Relaxed structures from a DFT study of Ti substituting for Co at the Σ9 (221)[1-10] symmetric tilt grain boundary in fluorite CoSi2

They can include metastable forms and reference structures, such as a clean host or a free molecule. Learned potentials proposed many of the starting structures, and made any amorphous part.

A slab (Co83Si168Ti), relaxed in r2SCAN with the first 42 atoms held:
252
Lattice="11.276 0 0 0 11.276 0 0 0 37.57" pbc="T T F"
Si 0.838 6.887 16.794
Si 4.597 6.887 16.794
Si 8.356 6.887 16.794
Si 2.748 1.218 16.913
Si 6.507 1.218 16.913
Si 10.266 1.218 16.913
Co 0.875 2.453 17.428
Co 4.633 2.453 17.428
Co 8.392 2.453 17.428
Si 2.754 3.601 17.701
Si 6.513 3.601 17.701
Si 10.271 3.601 17.701
Si 0.875 9.292 17.97
Si 4.634 9.292 17.97
Si 8.392 9.292 17.97
Co 2.731 10.625 18.199
Co 6.49 10.625 18.199
Co 10.249 10.625 18.199
Si 0.838 0.519 18.541
Si 4.596 0.519 18.541
Si 8.355 0.519 18.541
Si 1.045 6.157 19.025
Si 4.804 6.157 19.025
Si 8.562 6.157 19.025
Co 2.91 4.987 19.367
Co 6.669 4.987 19.367
Co 10.427 4.987 19.367
Si 1.008 3.654 19.596
Si 4.766 3.654 19.596
Si 8.525 3.654 19.596
Si 2.888 9.239 19.865
Si 6.646 9.239 19.865
Si 10.405 9.239 19.865
Co 1.008 8.091 20.138
Co 4.767 8.091 20.138
Co 8.525 8.091 20.138
Si 2.893 6.856 20.653
Si 6.652 6.856 20.653
Si 10.41 6.856 20.653
Si 1.044 1.249 20.772
Si 4.803 1.249 20.772
Si 8.562 1.249 20.772
Si 2.748 5.024 6.491
Si 6.506 5.024 6.491
Si 10.265 5.024 6.491
Co 0.867 6.328 6.803
Co 4.626 6.328 6.803
Co 8.385 6.328 6.803
Si 2.747 7.515 7.316
Si 6.506 7.515 7.316
Si 10.265 7.515 7.316
Si 0.867 1.932 7.374
Si 4.626 1.932 7.374
Si 8.385 1.932 7.374
Co 2.746 3.15 7.702
Co 6.505 3.15 7.702
Co 10.263 3.15 7.702
Si 0.867 4.426 8.098
Si 4.625 4.426 8.098
Si 8.384 4.426 8.098
Si 2.746 10.045 8.156
Si 6.505 10.045 8.156
Si 10.263 10.045 8.156
Co 0.866 11.248 8.527
Co 4.625 11.248 8.527
Co 8.383 11.248 8.527
Si 2.746 1.25 8.993
Si 6.504 1.25 8.993
Si 10.263 1.25 8.993
Si 0.869 6.908 9.007
Si 4.627 6.908 9.007
Si 8.386 6.908 9.007
Co 2.748 8.148 9.487
Co 6.506 8.148 9.487
Co 10.265 8.148 9.487
Si 2.745 3.778 9.894
Si 6.504 3.778 9.894
Si 10.263 3.778 9.894
Si 0.867 9.398 9.897
Si 4.625 9.398 9.897
Si 8.384 9.398 9.897
Co 0.865 5.031 10.329
Co 4.624 5.031 10.329
Co 8.383 5.031 10.329
Si 0.864 0.62 10.741
Si 4.622 0.62 10.741
Si 8.381 0.62 10.741
Si 2.744 6.264 10.802
Si 6.502 6.264 10.802
Si 10.261 6.264 10.802
Co 2.742 1.88 11.198
Co 6.5 1.88 11.198
Co 10.259 1.88 11.198
Si 0.861 3.137 11.652
Si 4.62 3.137 11.652
Si 8.379 3.137 11.652
Si 2.74 8.77 11.698
Si 6.499 8.77 11.698
Si 10.258 8.77 11.698
Co 0.862 10.028 12.105
Co 4.62 10.028 12.105
Co 8.379 10.028 12.105
Si 2.741 0.001 12.517
Si 6.499 0.001 12.517
Si 10.258 0.001 12.517
Si 0.86 5.641 12.553
Si 4.619 5.641 12.553
Si 8.377 5.641 12.553
Co 2.739 6.886 13.026
Co 6.497 6.886 13.026
Co 10.256 6.886 13.025
Si 2.738 2.519 13.41
Si 6.497 2.519 13.41
Si 10.255 2.519 13.41
Si 0.857 8.155 13.439
Si 4.616 8.155 13.439
Si 8.374 8.155 13.439
Co 0.857 3.772 13.886
Co 4.615 3.772 13.886
Co 8.374 3.772 13.886
Si 0.859 10.637 14.316
Si 4.617 10.637 14.316
Si 8.376 10.637 14.316
Si 2.734 5.017 14.366
Si 6.493 5.017 14.365
Si 10.251 5.017 14.365
Co 2.738 0.627 14.717
Co 6.497 0.627 14.717
Co 10.255 0.627 14.717
Si 0.858 1.861 15.167
Si 4.617 1.861 15.167
Si 8.375 1.861 15.167
Si 2.726 7.503 15.214
Si 6.485 7.503 15.214
Si 10.244 7.503 15.214
Co 0.851 8.762 15.686
Co 4.61 8.762 15.686
Co 8.369 8.762 15.686
Si 2.732 10.016 16.049
Si 6.491 10.016 16.049
Si 10.25 10.016 16.049
Si 0.854 4.339 16.06
Si 4.613 4.34 16.06
Si 8.372 4.34 16.06
Co 2.721 5.629 16.67
Co 6.481 5.629 16.668
Co 10.239 5.629 16.669
Co 2.921 11.266 20.894
Co 6.68 11.266 20.9
Co 10.439 11.266 20.895
Si 2.911 4.378 21.518
Si 6.668 4.378 21.518
Si 10.425 4.378 21.518
Si 1.031 9.978 21.514
Si 4.79 9.978 21.507
Si 8.548 9.978 21.507
Co 1.033 3.126 21.878
Co 4.792 3.124 21.88
Co 8.55 3.124 21.88
Si 2.917 1.863 22.35
Si 6.677 1.864 22.354
Si 10.436 1.863 22.35
Si 1.027 7.508 22.404
Si 4.787 7.5 22.399
Si 8.543 7.5 22.4
Co 2.907 6.268 22.847
Co 6.666 6.266 22.849
Co 10.425 6.269 22.847
Si 1.03 5.003 23.242
Si 4.787 4.999 23.248
Si 8.548 5 23.249
Si 2.914 10.656 23.2
Si 6.672 10.655 23.202
Si 10.431 10.656 23.2
Co 1.035 9.42 23.699
Co 4.793 9.41 23.682
Co 8.552 9.411 23.682
Si 1.037 2.511 24.124
Si 4.795 2.513 24.125
Si 8.556 2.514 24.126
Si 2.912 8.16 24.153
Si 6.673 8.156 24.158
Si 10.432 8.16 24.154
Co 2.914 1.243 24.535
Co 6.676 1.245 24.545
Co 10.437 1.243 24.535
Si 4.793 0.001 25.018
Si 8.558 0.002 25.018
Si 2.919 5.639 25.047
Si 6.676 5.641 25.05
Si 10.432 5.64 25.047
Si 1.038 0.001 25.06
Co 1.038 4.39 25.447
Co 4.799 4.389 25.457
Co 8.555 4.389 25.458
Si 2.918 3.128 25.864
Si 6.678 3.129 25.875
Si 10.436 3.127 25.864
Si 1.04 8.806 25.942
Si 4.797 8.774 25.915
Si 8.557 8.774 25.915
Co 2.918 7.525 26.361
Co 6.678 7.52 26.374
Co 10.439 7.525 26.36
Si 2.921 0.628 26.757
Si 6.68 0.621 26.769
Si 10.438 0.627 26.757
Si 1.04 6.259 26.805
Si 4.798 6.255 26.822
Si 8.56 6.255 26.823
Co 4.798 10.661 27.243
Co 8.564 10.661 27.243
Co 1.043 10.702 27.331
Si 8.561 3.75 27.66
Si 1.042 3.755 27.653
Si 4.8 3.75 27.66
Si 2.919 9.408 27.68
Si 6.682 9.413 27.679
Si 10.443 9.408 27.68
Co 2.914 2.499 28.059
Co 6.681 2.498 28.088
Co 10.449 2.498 28.058
Si 4.798 1.266 28.558
Si 8.566 1.266 28.558
Si 2.923 6.88 28.562
Si 6.681 6.879 28.577
Si 10.439 6.88 28.561
Si 1.045 1.282 28.727
Co 1.043 5.605 29.007
Co 4.799 5.598 29.036
Co 8.564 5.598 29.037
Si 2.917 4.401 29.404
Si 6.681 4.394 29.408
Si 10.447 4.4 29.402
Si 4.796 10.058 29.468
Si 8.568 10.057 29.468
Si 1.044 10.134 29.589
Co 2.918 8.767 29.86
Co 6.682 8.792 29.873
Co 10.446 8.767 29.86
Si 1.045 7.544 30.154
Si 4.804 7.561 30.178
Si 8.562 7.561 30.178
Si 6.682 1.849 30.269
Si 2.972 1.992 30.252
Si 10.394 1.989 30.251
Co 4.77 0.677 30.758
Co 8.593 0.677 30.756
Si 6.682 10.704 31.063
Si 2.967 10.558 31.159
Si 10.398 10.559 31.159
Ti 1.045 0.912 31.468
